Calculated properties

We ran r2SCAN+U on strontium nickelate (SrNiO3) (P63mc) and found that its ρ is 5.39 g cm⁻³ and its formation energy with respect to competing phases is 16 meV/atom.

We ran r²SCAN on C2Mo3 (Pmn21) and found that its ρ is 8.89 g cm⁻³, its formation energy with respect to competing phases is 81 meV/atom, its cohesive energy (E_coh) is 6.49 eV atom⁻¹ and its total DOS at the Fermi energy is 0.41 per eV per atom.

We ran r²SCAN on SnNbSe2 (P63/mmc) and found that its ρ is 6.47 g cm⁻³, its formation energy with respect to competing phases is 23 meV/atom, its cohesive energy (E_coh) is 4.44 eV atom⁻¹ and its total DOS at the Fermi energy is 0.30 per eV per atom.

When La2Hf3O9 (Pmc21) is calculated with r²SCAN, the ρ is 7.93 g cm⁻³, the formation energy with respect to competing phases is 55 meV/atom and the cohesive energy (E_coh) is 7.53 eV atom⁻¹.

We ran r2SCAN+rVV10 on BaCd2As2 (P63/mmc) and found that its ρ is 6.24 g cm⁻³ and its cohesive energy (E_coh) is 2.98 eV atom⁻¹.

When Hg2SrY (Fm-3m) is calculated with GGA-PBE, the ρ is 8.39 g cm⁻³, the formation energy with respect to competing phases is 59 meV/atom, the cohesive energy (E_coh) is 2.01 eV atom⁻¹ and the total DOS at the Fermi energy is 0.76 per eV per atom.

When F3LiMg (Pnma) is calculated with r²SCAN, the ρ is 2.99 g cm⁻³, the formation energy with respect to competing phases is 36 meV/atom and the cohesive energy (E_coh) is 4.72 eV atom⁻¹.

When CsAg2Bi (R-3m) is calculated with r2SCAN+rVV10, the ρ is 6.69 g cm⁻³, the formation energy with respect to competing phases is 169 meV/atom, the cohesive energy (E_coh) is 2.52 eV atom⁻¹ and the total DOS at the Fermi energy is 0.18 per eV per atom.

We ran optB86b-vdW on InCl (Cmcm) and found that its ρ is 4.33 g cm⁻³ and its formation energy with respect to competing phases is -17 meV/atom. Experiment gives InCl (Cmcm) a density of 4.18 g/cm³ (red, 298 K).

When Chevrel phase LiMo6S8 is calculated with GGA-PBEsol, the ρ is 5.29 g cm⁻³ and the total DOS at the Fermi energy is 0.48 per eV per atom.

We ran r²SCAN on H6LaNaOs (F-43m) and found that its ρ is 6.05 g cm⁻³, its formation energy with respect to competing phases is -113 meV/atom and its cohesive energy (E_coh) is 3.61 eV atom⁻¹.

When HoB2C2 (P4/mbm) is calculated with r²SCAN, the ρ is 6.98 g cm⁻³, the formation energy with respect to competing phases is -29 meV/atom and the total DOS at the Fermi energy is 0.17 per eV per atom.

When CNb2Si3Ti3 (P63/mcm) is calculated with r²SCAN, the ρ is 5.50 g cm⁻³, the formation energy with respect to competing phases is 39 meV/atom, the cohesive energy (E_coh) is 6.21 eV atom⁻¹ and the total DOS at the Fermi energy is 0.27 per eV per atom.

We ran r2SCAN+rVV10 on Cl5Nb3O2 (Pnnm) and found that its ρ is 4.15 g cm⁻³, its formation energy with respect to competing phases is -16 meV/atom and its cohesive energy (E_coh) is 5.27 eV atom⁻¹. In the lab, Cl5Nb3O2 (Pnnm) shows a density of 4.14 g/cm³ (single crystal, 295 K, X-ray density, single-crystal X-ray diffraction).

We ran r²SCAN on KSCN (Pm) and found that its ρ is 1.79 g cm⁻³ and its cohesive energy (E_coh) is 4.54 eV atom⁻¹. In the lab, KSCN (orthorhombic, Pbcm) shows a density of 1.89 g/cm³.

We ran r²SCAN on cadmium metaarsenate (CdAs2O6) (P-31m) and found that its ρ is 5.95 g cm⁻³, its formation energy with respect to competing phases is -77 meV/atom and its cohesive energy (E_coh) is 4.02 eV atom⁻¹.

When Lu2Ni2Pb (Cmmm) is calculated with r2SCAN+rVV10, the ρ is 11.61 g cm⁻³, the formation energy with respect to competing phases is 8 meV/atom, the cohesive energy (E_coh) is 4.94 eV atom⁻¹ and the total DOS at the Fermi energy is 0.53 per eV per atom.

We ran r2SCAN+rVV10 on AsHSi (P3m1) and found that its ρ is 2.98 g cm⁻³, its formation energy with respect to competing phases is 44 meV/atom and its cohesive energy (E_coh) is 3.44 eV atom⁻¹.

When CuSiY (P63/mmc) is calculated with r²SCAN, the ρ is 5.37 g cm⁻³, the formation energy with respect to competing phases is -66 meV/atom, the cohesive energy (E_coh) is 4.96 eV atom⁻¹ and the total DOS at the Fermi energy is 0.41 per eV per atom.

We ran r²SCAN on FMoO3Rb (P21) and found that its ρ is 4.14 g cm⁻³, its formation energy with respect to competing phases is 0 meV/atom and its cohesive energy (E_coh) is 5.06 eV atom⁻¹.

When B3BaHO6 (P21) is calculated with r²SCAN, the ρ is 3.47 g cm⁻³, the formation energy with respect to competing phases is 70 meV/atom and the cohesive energy (E_coh) is 6.18 eV atom⁻¹.

We ran r2SCAN+rVV10 on LiSbS2 (C2/c) and found that its ρ is 3.81 g cm⁻³, its formation energy with respect to competing phases is 10 meV/atom and its cohesive energy (E_coh) is 3.43 eV atom⁻¹.

When indium titanate (In2TiO5) (Imm2) is calculated with GGA-PBE, the ρ is 5.32 g cm⁻³, the formation energy with respect to competing phases is 49 meV/atom and the cohesive energy (E_coh) is 5.26 eV atom⁻¹. As measured, In2TiO5 (Pnma) has a density of 6.28 g/cm³.

We ran r²SCAN on Cl6Cu3Ho (Pmn21) (ISPIN = 1) and found that its ρ is 4.06 g cm⁻³.

We ran r2SCAN+rVV10 on Sr2GaNbO6 (R-3) and found that its ρ is 5.92 g cm⁻³, its formation energy with respect to competing phases is -46 meV/atom and its cohesive energy (E_coh) is 6.13 eV atom⁻¹.

When SrSb2SeF (Cmcm) is calculated with rev-vdW-DF2, the ρ is 5.52 g cm⁻³ and the total DOS at the Fermi energy is 0.21 per eV per atom.

We ran r²SCAN on Ti2B2O (R-3m) and found that its ρ is 4.90 g cm⁻³, its formation energy with respect to competing phases is 71 meV/atom, its cohesive energy (E_coh) is 6.64 eV atom⁻¹ and its total DOS at the Fermi energy is 0.23 per eV per atom.

When CaPb3Te4 (Pm-3m) is calculated with r²SCAN, the ρ is 7.07 g cm⁻³, the formation energy with respect to competing phases is 5 meV/atom and the cohesive energy (E_coh) is 3.30 eV atom⁻¹.

We ran r²SCAN on ErIrSn (P-62m) and found that its ρ is 12.85 g cm⁻³, its formation energy with respect to competing phases is -92 meV/atom and its total DOS at the Fermi energy is 0.59 per eV per atom.

We ran rev-vdW-DF2 on Br2CY2 (R-3m) and found that its ρ is 4.92 g cm⁻³ and its formation energy with respect to competing phases is -40 meV/atom.

We ran GGA-PBE on Pd3TlInSe2 (R-3m) and found that its ρ is 8.83 g cm⁻³, its formation energy with respect to competing phases is 54 meV/atom, its cohesive energy (E_coh) is 3.35 eV atom⁻¹ and its total DOS at the Fermi energy is 0.47 per eV per atom.

We ran vdW-DF-cx on LiO2RbSn (C2/m) and found that its ρ is 4.25 g cm⁻³ and its formation energy with respect to competing phases is 36 meV/atom.